According to r²SCAN, MnNi5Al4 [P4/mmm] has a slope of ln(magnetic moment) vs. ln(volume) of 0.57 and a bulk modulus under hydrostatic loading of 170 GPa.
At the r²SCAN level, Ba2PtGaO6 [R-3m, rhombohedral] shows a slope of ln(magnetic moment) vs. ln(volume) of 0.09 and a bulk modulus under hydrostatic loading of 127 GPa.
At the r²SCAN level, Mn4Al3 [C2/m, monoclinic] shows a slope of ln(magnetic moment) vs. ln(volume) of 1.02 and a bulk modulus under hydrostatic loading of 72.9 GPa.
According to r²SCAN, Sc5MgGa3 [P63/mcm, hexagonal] has a slope of ln(magnetic moment) vs. ln(volume) of 0.49 and a bulk modulus under hydrostatic loading of 74.6 GPa.
At the r²SCAN level, Mg2Co2Ge [P4/mbm, tetragonal] shows a slope of ln(magnetic moment) vs. ln(volume) of 1.99 and a bulk modulus under hydrostatic loading of 90.6 GPa.
According to r²SCAN, MgRuO4 [P21/c, monoclinic] has a slope of ln(magnetic moment) vs. ln(volume) of 0.70 and a bulk modulus under hydrostatic loading of 146 GPa.
At the r2SCAN+rVV10 level, Y5Zn2Te2 [Cmce, orthorhombic] shows a slope of ln(magnetic moment) vs. ln(volume) of 0.45 and a bulk modulus under hydrostatic loading of 62.3 GPa.
According to r²SCAN, Mn3FeS6 [R-3] has a slope of ln(magnetic moment) vs. ln(volume) of 0.53 and a bulk modulus under hydrostatic loading of 55.3 GPa.